Calculated properties

Compound & Space group & Case & Theory & Strain energy [meV atom⁻¹] & ⟨σ∥⟩ (tension positive) [GPa] \\
\hline
galena (PbS) & Fm-3m & +3.6% biaxial strain in the (001) plane, other dimensions held & DFT (PBEsol) & 29.49 & 4.662 \\